{"formula": "BHf₂Tl₂", "sg": "P3̄m1", "case": "face: (0 0 1)", "xc": "DFT (r2SCAN)", "surface energy weighted by Wulff facet area fractions [J/m2]": 1.12, "flatness of the Wulff construction": 1.64, "equilibrium crystal shape (ECS) elongation": 1, "nanoparticle formation energy (size 5 nm) [eV per atom]": -0.121, "area fraction of {0001} facets in the Wulff shape [%]": 32}
{"formula": "Cu₂EuTe₂", "sg": "P3̄m1", "case": "face: (0 0 1)", "xc": "r2SCAN+rVV10", "surface energy weighted by Wulff facet area fractions [J/m2]": 0.34, "Wulff area ratio A_{hkl}/A_total for the dominant form [%]": 74, "flatness of the Wulff construction": 1.29, "equilibrium crystal shape (ECS) elongation": 1, "sphericity of the Wulff shape": 0.84, "nanoparticle formation energy (size 5 nm) [eV per atom]": -0.678}
{"formula": "NdPS", "sg": "Pnma", "xc": "DFT (r2SCAN)", "surface energy weighted by Wulff facet area fractions [J/m2]": 0.69, "Wulff area ratio A_{hkl}/A_total for the dominant form [%]": 36, "flatness of the Wulff construction": 1.18, "equilibrium crystal shape (ECS) elongation": 1.5, "sphericity of the Wulff shape": 0.85, "nanoparticle formation energy (size 5 nm) [eV per atom]": -1.674}
{"formula": "As₃SeZr₂", "sg": "P4/nmm", "xc": "DFT (r2SCAN)", "surface energy weighted by Wulff facet area fractions [J/m2]": 0.50, "Wulff area ratio A_{hkl}/A_total for the dominant form [%]": 56, "flatness of the Wulff construction": 2.84, "equilibrium crystal shape (ECS) elongation": 1, "sphericity of the Wulff shape": 0.76, "nanoparticle formation energy (size 5 nm) [eV per atom]": -0.974}